First-principles data

1. Y3ScC2S2 (P3m1): rMS-RPBEl (remark: doubtful: it includes the strain energy of another functional's geometry) energy of formation -1.31 eV/atom
2. TaPdGe2 (P4/nmm): PBEsol energy of formation -0.32 eV/atom